Calculated properties

Sb-doped α-Ga₂O₃ (space group R-3c), 1.56% Sb on the Ga sublattice, 6.5×10²⁰ cm⁻³, periodic array of neutral dopants, at the undoped r2SCAN lattice, no spin-orbit coupling
functional: LAK on r2SCAN geometries
remark: not checked against measurements
calculated centre of gravity of the impurity band in the band gap above the top of the valence band: 2.68 eV
calculated bottom of the impurity band in the band gap, measured from the valence band maximum: 2.61 eV
calculated upper edge of the in-gap impurity band relative to the VBM: 2.70 eV
fractional occupancy f of the in-gap impurity band: 100 %
Sb contribution to the impurity band in the band gap: 36 %
percentage of the dopant-induced band in the gap residing on the atoms next to antimony: 52 %

β-Ga₂O₃:As (C2/m) with [As] = 3.2×10²¹ cm⁻³ (8.33% of the Ga sites), periodic array of neutral dopants, site beside 6 O, at the undoped r2SCAN lattice, site symmetry m, no spin-orbit coupling
functional: HSE06 on r2SCAN geometries
remark: not checked against measurements
calculated centre of gravity of the impurity band in the band gap above the top of the valence band: 2.06 eV
calculated bottom of the impurity band in the band gap, measured from the valence band maximum: 1.53 eV
calculated upper edge of the in-gap impurity band relative to the VBM: 2.22 eV
fractional occupancy f of the in-gap impurity band: 100 %
As contribution to the impurity band in the band gap: 31 %
percentage of the dopant-induced band in the gap residing on the atoms next to arsenic: 58 %